Calculated properties

## NaH2OCl in Cmcm, No. 63
DFT (PBE) results
density: 1.735 g/cm³
mean distance to the nearest neighbour: 1.511 Å
lattice constant a: 8.077 Å
lattice constant b: 8.586 Å
lattice constant c: 8.441 Å
mean distance from Na to its 2 nearest neighbours: 2.392 Å